Calculated properties

With DD-PBE0 on HSE06 geometries, we obtain for B on Ga's site next to a vacancy of Ga in zinc-blende GaAs (F-43m) (charge 0, spin 3/2, about Cs symmetry, nucleus: As with 1 B at 2.16 Å and 3 Ga at 2.49 Å, 3.47 Å from the atom with the most spin) (remark: the ground state is unsure; the isotropic part lacks core polarization) an isotropic part of the ⁷⁵As hyperfine interaction of 22.3 MHz and an axial component T of the As-75 hyperfine tensor (A∥ = a_iso + 2T) of 5.34 MHz.